First-principles data

CaKPS4 (P2_1/m) was studied in hybrid DFT (HSE06), where its computed bandgap energy equals 3.74 eV.

Within hybrid DFT (HSE06), ZrFe4Si2 (Pnnm) is found to have a computed bandgap energy of 0.00 eV.

the potassium scandium tin sulfide K2Sc2SnS6 (C2/m) was studied in hybrid DFT (HSE06), where its computed bandgap energy equals 2.19 eV.

Within hybrid DFT (HSE06), the potassium mercury fluoride KHgF4 (I4/mcm) is found to have a computed bandgap energy of 2.37 eV.

Within hybrid DFT (HSE06), the lanthanum titanium tantalum nitride La2TiTaN5 (Cmc2_1) is found to have a computed bandgap energy of 1.00 eV.

Cs2SiIBr5 (I4mm) was studied in hybrid DFT (HSE06), where its computed bandgap energy equals 2.06 eV.

the cesium plutonium chloride Cs2PuCl6 (Fm-3m) was studied in r2SCAN+U, where its computed bandgap energy equals 1.62 eV.

SbS24I3 (R3m) was studied in hybrid DFT (HSE06), where its computed bandgap energy equals 3.21 eV. In experiments on SbS24I3 (R3m), the band gap is 2.52 eV.

Cs2Pu3O6 (C2/m) was studied in hybrid DFT (HSE06), where its computed bandgap energy equals 0.18 eV.

Within r2SCAN+U, the lithium nickel chloride Li5NiCl8 (Cmmm) is found to have a computed bandgap energy of 0.33 eV.

Within hybrid DFT (HSE06), the strontium tantalum molybdenum oxide Sr2TaMoO6 (P2_1/c) is found to have a computed bandgap energy of 1.91 eV.

tetragonal Ru2Si3 (P-4c2) was studied in hybrid DFT (HSE06), where its computed bandgap energy equals 0.87 eV. Experiment gives it a band gap of 0.44 eV (high-temperature, thermal gap).

Within hybrid DFT (HSE06), the sodium lithium copper oxide Na2LiCuO2 (P4_2/mnm) is found to have a computed bandgap energy of 3.71 eV.

Within hybrid DFT (HSE06), BaSbO4B (Pnma) is found to have a computed bandgap energy of 4.83 eV.

the calcium palladium vanadium oxide CaPdVO5 (P-1) was studied in DFT (r2SCAN), where its computed bandgap energy equals 0.23 eV.

Within hybrid DFT (HSE06), the cesium copper nickel chloride Cs2CuNiCl6 (I4/mmm) is found to have a computed bandgap energy of 2.37 eV.